{"compound": "tetragonal Tl7Ca2Cd12Te9F17", "space_group": "P-4m2", "method": "an estimate of the branch point (r2SCAN+rVV10)", "charge neutrality level above the VBM [eV]": 0.26}
{"compound": "P63mc ZnO (0001)B/Fd-3m Si (111) interface, coincidence cell 3", "method": "r2SCAN+rVV10 with HSE06 band edges", "valence band offset E_v(ZnO) − E_v(Si) [eV]": -2.24, "conduction band offset E_c(ZnO) − E_c(Si) [eV]": -0.831, "observed": "the interface of ZnO with Si: valence band offset 3.37 eV (Si's edge is the higher, film, B-doped hydrogenated microcrystalline Si on Al-doped ZnO, corrected for band bending, hard X-ray photoelectron spectroscopy)"}